{"compound": "CrHgO₆Te", "space_group": "C2/c, No. 15", "method": "DFT (r2SCAN)", "field gradient Vzz (Cr) [×10²¹ V/m²]": -5.97, "field gradient's asymmetry (Cr)": 0.68, "quadrupole coupling size (Cr) [MHz]": 21.7, "highest NQR line (Cr) [MHz]": 11.6, "field gradient Vzz (Te) [×10²¹ V/m²]": 6.62, "field gradient's asymmetry (Te)": 0.52}